{"compound": "the aqueous cleavage of the Sn-O bond of SnF3-OSn(OH)3 (a cluster model of SnO2) by F⁻", "system": "3 further explicit waters, etchant at 1 mol/L, a path on which the metal first binds the new group", "method": "ωB97M-V/C-PCM//B3LYP-D4", "remark": "this method missed its lab check; includes the metal's uptake of water; the metal may hold too few waters; forms with a further bridge, which can be much lower, were left out", "Gibbs energy change ΔG for forming the prereaction complex from the separated reactants at 25 °C [kJ/mol]": -194.5, "ΔG at 25 °C from the separated reactants to the first transition state (Sn–F bond formation with hydrogen transfer) [kJ/mol]": -145.3, "relative free energy of the pre-cleavage intermediate carrying a new non-aqua ligand on the metal (25 °C, sum of isolated reactants set to zero) [kJ/mol]": -234.5, "Gibbs free energy of the product complex relative to the separated reactants at 25 °C [kJ/mol]": -193.2}
{"compound": "Zr-N cleavage by aqueous OH⁻ etchant on surface-oxidized Zr nitride (surface cluster model Zr(OH)₃-NHZr(OH)₃)", "system": "3 extra explicit H2O, [etchant] = 1 M, hydrolysis pathway", "method": "LC-ωPBE-D3(BJ)/SMD//B3LYP-D4", "remark": "this method missed its lab check; includes the metal's uptake of water; the metal may hold too few waters; forms with a further bridge, which can be much lower, were left out", "Gibbs energy change ΔG for forming the prereaction complex from the separated reactants at 25 °C [kJ/mol]": -179.6, "free energy change from the separate reactants to the Zr-N bond-breaking transition state at 25 °C [kJ/mol]": -118.7, "Gibbs free energy of the product complex relative to the separated reactants at 25 °C [kJ/mol]": -210.6}
{"compound": "aqueous cleavage of the Sn-O bond of Sn(OH)3-OSn(OH)2CH3 (a cluster model of a tin-oxo resist) by acid hydrolysis with H3O⁺", "system": "3 extra explicit H2O, [etchant] = 1 M, hydrolysis pathway", "method": "r²SCAN-D4/SMD//B3LYP-D4", "remark": "this method missed its lab check; includes the metal's uptake of water; the metal may hold too few waters; forms with a further bridge, which can be much lower, were left out", "Gibbs energy change ΔG for forming the prereaction complex from the separated reactants at 25 °C [kJ/mol]": -70.6, "free energy change from the separate reactants to the Sn-O bond-breaking transition state at 25 °C [kJ/mol]": -39.0, "Gibbs free energy of the product complex relative to the separated reactants at 25 °C [kJ/mol]": -59.3}
{"compound": "H₂PO₄⁻ attack in water that cleaves the Si–O bond of Si(OH)₃-OGe(OH)₃ (a molecular model of SiGe oxide)", "system": "3 additional explicit water molecules, 1 M etchant, associative mechanism", "method": "PBE0-D3(BJ)/SMD//B3LYP-D4", "remark": "this method missed its lab check", "Gibbs energy change ΔG for forming the prereaction complex from the separated reactants at 25 °C [kJ/mol]": -16.7, "G(TS1) − G(separated reactants) for Si–O formation at 25 °C [kJ/mol]": 26.3, "ΔGIM relative to the sum of the isolated reactants (adduct intermediate, T = 25 °C) [kJ/mol]": 17.7, "Gibbs free energy of TS2 (Si–O bond cleavage with 2 H transfers) relative to the separated reactants at 25 °C [kJ/mol]": 49.4, "Gibbs free energy of the product complex relative to the separated reactants at 25 °C [kJ/mol]": -11.3}
{"compound": "H₂SO₄-facilitated splitting of the Si–N linkage of Si(OH)₃-NHSiH₃ (a molecular model of silicon nitride) by water in aqueous media", "system": "explicit solvation by 3 extra waters, 1 molar etchant in preassociated form, associative channel", "method": "ωB97M-V/SMD//B3LYP-D4", "remark": "this method missed its lab check", "Gibbs energy change ΔG for forming the prereaction complex from the separated reactants at 25 °C [kJ/mol]": 8.6}
{"compound": "Si–N bond cleavage in the silicon nitride cluster model Si(NHSiH₃)₂(NH₂)-NH₂ by F⁻ with NH₄⁺ in aqueous solution", "system": "explicit solvation by 3 extra waters, 1 molar etchant in preassociated form, associative channel", "method": "ωB97M-V/SMD//B3LYP-D4", "remark": "this method missed its lab check", "Gibbs energy change ΔG for forming the prereaction complex from the separated reactants at 25 °C [kJ/mol]": 20.3, "G(TS1) − G(separated reactants) for Si–F formation at 25 °C [kJ/mol]": 42.2, "Gibbs free energy of the first intermediate (adduct) relative to the separated reactants at 25 °C [kJ/mol]": -13.5, "free energy of intermediate 2 (an adduct) with respect to the isolated reactants at 25 °C [kJ/mol]": -15.2, "free energy of the second transition state (Si–N bond breaking) relative to the isolated reactants at 25 °C [kJ/mol]": 6.9, "Gibbs free energy of the product complex relative to the separated reactants at 25 °C [kJ/mol]": -58.1}
{"compound": "reaction of aqueous HF with SiH(SiH₃)₂-H (a cluster model of silicon) that breaks the Si-H bond", "system": "no further explicit solvent waters, etchant at 1 M, direct pathway, no adduct", "method": "PBE0-D3(BJ)/SMD//B3LYP-D4", "remark": "this method missed its lab check", "Gibbs energy change ΔG for forming the prereaction complex from the separated reactants at 25 °C [kJ/mol]": 18.1, "ΔG‡ vs. separated reactants (Si–F formation, Si–H cleavage, H transfer, 25 °C) [kJ/mol]": 168.7, "Gibbs free energy of the product complex relative to the separated reactants at 25 °C [kJ/mol]": -52.3}
{"compound": "aqueous cleavage of the Si-N bond of Si(OSi(OH)3)(OH)2-NHSiH3 (a cluster model of nitride with silica on it) by H3PO4 with H3O⁺", "system": "explicit solvation by 3 extra waters, 1 molar etchant in preassociated form, associative channel", "method": "ωB97M-V/SMD//B3LYP-D4", "remark": "this method missed its lab check", "Gibbs energy change ΔG for forming the prereaction complex from the separated reactants at 25 °C [kJ/mol]": 20.6, "G(TS1) − G(separated reactants) for Si–O formation at 25 °C [kJ/mol]": 26.0, "ΔGIM relative to the sum of the isolated reactants (adduct intermediate, T = 25 °C) [kJ/mol]": 0.1, "free energy of the second transition state (Si–N bond breaking) relative to the isolated reactants at 25 °C [kJ/mol]": 14.0, "Gibbs free energy of the product complex relative to the separated reactants at 25 °C [kJ/mol]": -45.5}
{"compound": "Si-Si bond cleavage in Si(SiH₃)(OH)₂-SiH₃ (a cluster model of silicon) by F⁻ in aqueous solution", "system": "with 1 more explicit water and 1 M etchant, adduct-forming associative path", "method": "DLPNO-CCSD(T)/CBS//B3LYP-D4 plus ωB97M-V/SMD solvation", "remark": "this method missed its lab check; with so few waters the separated reactants lie too high, so the etchant seems too reactive", "Gibbs energy change ΔG for forming the prereaction complex from the separated reactants at 25 °C [kJ/mol]": -13.0, "G(TS1) − G(separated reactants) for Si–F formation at 25 °C [kJ/mol]": 8.6, "Gibbs free energy of the first intermediate (adduct) relative to the separated reactants at 25 °C [kJ/mol]": -10.0, "ΔG(TS2, Si–Si cleavage) vs. separated reactants at 25 °C [kJ/mol]": -7.2, "G_rel of intermediate 2 after bond scission and attachment of a new group to the center (25 °C, reference: separated reactants) [kJ/mol]": -14.3, "Gibbs free energy of TS3 (H transfer) relative to the separated reactants at 25 °C [kJ/mol]": -8.0}
{"compound": "splitting of Si(OH)F₂-OH at its Si-O bond by H₂PO₄⁻ dissolved in water", "system": "3 additional explicit water molecules, 1 M etchant, associative mechanism", "method": "PBE0-D3(BJ)/SMD//B3LYP-D4", "remark": "this method missed its lab check", "Gibbs energy change ΔG for forming the prereaction complex from the separated reactants at 25 °C [kJ/mol]": -18.8, "G(TS1) − G(separated reactants) for Si–O formation at 25 °C [kJ/mol]": 7.4, "Gibbs free energy of the first intermediate (adduct) relative to the separated reactants at 25 °C [kJ/mol]": -7.5, "TS2 free energy referenced to the free reactants (H-transfer step, T = 25 °C) [kJ/mol]": 17.6, "free energy of intermediate 2 (an adduct) with respect to the isolated reactants at 25 °C [kJ/mol]": 18.8, "free energy of the third transition state (Si-O bond breaking) with respect to the isolated reactants at 25 °C [kJ/mol]": 27.6}
{"compound": "acid hydrolysis of the Nb–O bond in the Nb₂O₅ cluster model NbO(OH)₂-ONbO(OH)₂ by aqueous H₃O⁺", "system": "3 extra explicit H2O, [etchant] = 1 M, hydrolysis pathway", "method": "PBE0-D3(BJ)/SMD//B3LYP-D4", "remark": "this method missed its lab check; includes the metal's uptake of water; the metal may hold too few waters; forms with a further bridge, which can be much lower, were left out", "Gibbs energy change ΔG for forming the prereaction complex from the separated reactants at 25 °C [kJ/mol]": -1.5, "free energy change from the separate reactants to the Nb-O bond-breaking transition state at 25 °C [kJ/mol]": 23.5, "Gibbs free energy of the product complex relative to the separated reactants at 25 °C [kJ/mol]": 13.2}
{"compound": "aqueous oxidation of the Si-H bond of Si-H on the dimer of a nine-atom cage cut from Si(100) and capped with H (a cluster model of silicon) by H2O2 with HCl", "system": "+3 explicit H2O, [preassociated etchant] = 1 M, one-step oxidation", "method": "PBE0-D3(BJ)/SMD//B3LYP-D4", "remark": "this method missed its lab check", "Gibbs energy change ΔG for forming the prereaction complex from the separated reactants at 25 °C [kJ/mol]": 27.0, "GTS − G_reactants (separated reactants) for forming Si-O and H-O, breaking Si-H and O-O and transferring H, at 25 °C [kJ/mol]": 111.6, "Gibbs free energy of the product complex relative to the separated reactants at 25 °C [kJ/mol]": -392.5}
{"compound": "the aqueous oxidation of the Ge-Ge bond of GeH(GeH3)(OH)-GeH3 (a cluster model of germanium) by H2O2 with NH3", "system": "3 further explicit waters, etchant at 1 mol/L, its parts already together, one-step oxidation", "method": "r²SCAN-D4/SMD//B3LYP-D4", "remark": "this method missed its lab check", "Gibbs energy change ΔG for forming the prereaction complex from the separated reactants at 25 °C [kJ/mol]": 17.8, "GTS − G_reactants (separated reactants) for making 2 Ge-O bonds, breaking Ge-Ge and O-O and transferring H, at 25 °C [kJ/mol]": 68.7, "Gibbs free energy of the product complex relative to the separated reactants at 25 °C [kJ/mol]": -342.9}
{"compound": "the aqueous cleavage of the Si-N bond of Si(CH3)(NH2)2-NHSiH3 (a cluster model of SiCN) by H2F3⁻", "system": "3 further explicit waters, etchant at 1 mol/L, associative path", "method": "PBE0-D3(BJ)/SMD//B3LYP-D4", "remark": "this method missed its lab check", "Gibbs energy change ΔG for forming the prereaction complex from the separated reactants at 25 °C [kJ/mol]": -11.4, "G(TS1) − G(separated reactants) for Si–F formation at 25 °C [kJ/mol]": 19.9, "Gibbs free energy of the first intermediate (adduct) relative to the separated reactants at 25 °C [kJ/mol]": -30.5, "free energy of the second transition state (2 hydrogen transfers) with respect to the isolated reactants at 25 °C [kJ/mol]": -23.0, "free energy of intermediate 2 (an adduct) with respect to the isolated reactants at 25 °C [kJ/mol]": -40.8, "free energy of the Si–F bond-forming transition state TS3 relative to the isolated reactants at 25 °C [kJ/mol]": 4.0}
{"compound": "the aqueous cleavage of the Si-Br bond of Si(SiH3)3-Br (a cluster model of silicon after a halogen's etch) by F⁻", "system": "2 further explicit waters, etchant at 1 mol/L, associative path", "method": "LC-ωPBE-D3(BJ)/SMD//B3LYP-D4", "remark": "this method missed its lab check", "Gibbs energy change ΔG for forming the prereaction complex from the separated reactants at 25 °C [kJ/mol]": 32.0, "ΔGIM relative to the sum of the isolated reactants (adduct intermediate, T = 25 °C) [kJ/mol]": -37.5, "Gibbs free energy of the product complex relative to the separated reactants at 25 °C [kJ/mol]": -46.8}
{"compound": "breaking of the germanium-germanium bond in Ge(GeH₃)(OH)₂-GeH₃ (a molecular model of germanium) by the OH⁻ ion in water", "system": "6 additional explicit water molecules, 1 M etchant, associative mechanism", "method": "ωB97M-V/SMD//B3LYP-D4", "remark": "this method missed its lab check", "Gibbs energy change ΔG for forming the prereaction complex from the separated reactants at 25 °C [kJ/mol]": 2.8, "ΔG at 25 °C from the separated reactants to the first transition state (Ge–O bond formation with hydrogen transfer) [kJ/mol]": 33.3, "Gibbs free energy of the first intermediate (adduct) relative to the separated reactants at 25 °C [kJ/mol]": 13.3, "ΔG(TS2, Ge–Ge cleavage) vs. separated reactants at 25 °C [kJ/mol]": 52.9, "G_rel of intermediate 2 after bond scission and attachment of a new group to the center (25 °C, reference: separated reactants) [kJ/mol]": 43.8, "Gibbs free energy of TS3 (H transfer) relative to the separated reactants at 25 °C [kJ/mol]": 65.7}
{"compound": "the aqueous cleavage of the Si-H bond of SiH(GeH3)2-H (a cluster model of SiGe) by OH⁻ with N(CH3)4⁺", "system": "3 further explicit waters, etchant at 1 mol/L, its parts already together, associative path", "method": "ωB97M-V/C-PCM//B3LYP-D4", "remark": "this method missed its lab check", "Gibbs energy change ΔG for forming the prereaction complex from the separated reactants at 25 °C [kJ/mol]": 37.7, "G(TS1) − G(separated reactants) for Si–O formation at 25 °C [kJ/mol]": 36.9, "Gibbs free energy of the first intermediate (adduct) relative to the separated reactants at 25 °C [kJ/mol]": 2.3, "G_rel of intermediate 2 after bond scission and attachment of a new group to the center (25 °C, reference: separated reactants) [kJ/mol]": 43.2, "Gibbs free energy of the product complex relative to the separated reactants at 25 °C [kJ/mol]": -70.1}
{"compound": "cleavage of the Sn–O bond by aqueous OH⁻ in the Sn(OH)₃-OSn(OH)₃ cluster model of SnO₂", "system": "4 extra explicit H2O, [etchant] = 1 M, hydrolysis pathway", "method": "PBE0-D3(BJ)/SMD//B3LYP-D4", "remark": "this method missed its lab check; includes the metal's uptake of water; the metal may hold too few waters; forms with a further bridge, which can be much lower, were left out", "Gibbs energy change ΔG for forming the prereaction complex from the separated reactants at 25 °C [kJ/mol]": -133.6, "free energy change from the separate reactants to the Sn-O bond-breaking transition state at 25 °C [kJ/mol]": -92.1, "Gibbs free energy of the product complex relative to the separated reactants at 25 °C [kJ/mol]": -113.9}
{"compound": "cleavage of the Si–O bond by aqueous OH⁻ in the Si(OSiH₃)(OH)₂-OSiH₃ cluster model of SiO₂", "system": "2 additional explicit water molecules, 1 M etchant, associative mechanism", "method": "ωB97M-V/SMD//B3LYP-D4", "remark": "this method missed its lab check", "Gibbs energy change ΔG for forming the prereaction complex from the separated reactants at 25 °C [kJ/mol]": -26.9, "ΔG at 25 °C from the separated reactants to the first transition state (Si–O bond formation with hydrogen transfer) [kJ/mol]": 26.6, "ΔGIM relative to the sum of the isolated reactants (adduct intermediate, T = 25 °C) [kJ/mol]": -11.8, "free energy of the second transition state (Si–O bond breaking) relative to the isolated reactants at 25 °C [kJ/mol]": 16.2, "Gibbs free energy of the product complex relative to the separated reactants at 25 °C [kJ/mol]": -23.7}
{"compound": "the aqueous cleavage of the Si-C bond of Si(OH)F2-CH2SiH3 (a cluster model of SiC or SiCO) by F⁻ with NH4⁺", "system": "3 further explicit waters, etchant at 1 mol/L, its parts already together, associative path", "method": "ωB97M-V/C-PCM//B3LYP-D4", "remark": "this method missed its lab check", "Gibbs energy change ΔG for forming the prereaction complex from the separated reactants at 25 °C [kJ/mol]": 14.0, "G(TS1) − G(separated reactants) for Si–F formation at 25 °C [kJ/mol]": 27.2, "ΔGIM relative to the sum of the isolated reactants (adduct intermediate, T = 25 °C) [kJ/mol]": 5.9, "G(TS2) − G(separated reactants), Si–O forming, Si–C breaking, H transfer, 25 °C [kJ/mol]": 136.2, "Gibbs free energy of the product complex relative to the separated reactants at 25 °C [kJ/mol]": -96.5}
{"compound": "aqueous cleavage of the Si-O bond of Si(OH)3-OAs(OH)2 (a cluster model of arsenic-doped oxide) by HO2⁻ (keeping its O-O bond)", "system": "3 additional explicit water molecules, 1 M etchant, associative mechanism", "method": "ωB97M-V/SMD//B3LYP-D4", "remark": "this method missed its lab check", "Gibbs energy change ΔG for forming the prereaction complex from the separated reactants at 25 °C [kJ/mol]": -11.9, "G(TS1) − G(separated reactants) for Si–O formation at 25 °C [kJ/mol]": 25.6, "ΔGIM relative to the sum of the isolated reactants (adduct intermediate, T = 25 °C) [kJ/mol]": 9.6, "free energy of the second transition state (Si–O bond breaking) relative to the isolated reactants at 25 °C [kJ/mol]": 27.4, "Gibbs free energy of the product complex relative to the separated reactants at 25 °C [kJ/mol]": -6.8}
{"compound": "Si–H bond-breaking reaction of the model silicon cluster Si(SiH₃)₃-H with HF₂⁻ in water", "system": "6 additional explicit water molecules, 1 M etchant, associative mechanism", "method": "ωB97M-V/C-PCM//B3LYP-D4", "remark": "this method missed its lab check", "Gibbs energy change ΔG for forming the prereaction complex from the separated reactants at 25 °C [kJ/mol]": 34.2, "G(TS1) − G(separated reactants) for Si–F formation at 25 °C [kJ/mol]": 81.5, "ΔGIM relative to the sum of the isolated reactants (adduct intermediate, T = 25 °C) [kJ/mol]": 71.1, "ΔG(TS2) vs. separated reactants (Si-H breaks, 2 H transfers, 25 °C) [kJ/mol]": 116.3, "Gibbs free energy of the product complex relative to the separated reactants at 25 °C [kJ/mol]": -21.9}
{"compound": "aqueous-phase Ge-O bond scission by H₃PO₄ in the SiGe oxide model cluster Ge(OH)F₂-OSiH₃", "system": "3 additional explicit water molecules, 1 M etchant, associative mechanism", "method": "PBE0-D3(BJ)/SMD//B3LYP-D4", "remark": "this method missed its lab check", "Gibbs energy change ΔG for forming the prereaction complex from the separated reactants at 25 °C [kJ/mol]": 9.5, "ΔG at 25 °C from the separated reactants to the first transition state (Ge–O bond formation with hydrogen transfer) [kJ/mol]": 12.9, "Gibbs free energy of the first intermediate (adduct) relative to the separated reactants at 25 °C [kJ/mol]": -7.5, "ΔG_TS2 relative to the free reactants (Ge-O bond forming, T = 25 °C) [kJ/mol]": 5.1, "free energy of intermediate 2 (an adduct) with respect to the isolated reactants at 25 °C [kJ/mol]": -12.9, "ΔG(separated reactants → adduct IM3) at 25 °C [kJ/mol]": -4.6}
{"compound": "splitting of the Ge–N bond of GeF₃-NHGe(OH)₃ (a molecular model of the oxidised surface of germanium nitride) on reaction with H₃PO₄ in water", "system": "3 additional explicit water molecules, 1 M etchant, associative mechanism", "method": "ωB97M-V/C-PCM//B3LYP-D4", "remark": "this method missed its lab check", "Gibbs energy change ΔG for forming the prereaction complex from the separated reactants at 25 °C [kJ/mol]": 22.2, "Gibbs free energy of the first intermediate (adduct) relative to the separated reactants at 25 °C [kJ/mol]": -35.6, "TS2 free energy referenced to the free reactants (H-transfer step, T = 25 °C) [kJ/mol]": 3.1, "free energy of intermediate 2 (an adduct) with respect to the isolated reactants at 25 °C [kJ/mol]": 2.3, "ΔG(separated reactants → adduct IM3) at 25 °C [kJ/mol]": -69.2, "fourth transition-state free energy with respect to infinitely separated reactants (hydrogen transfer, 25 °C) [kJ/mol]": -68.2}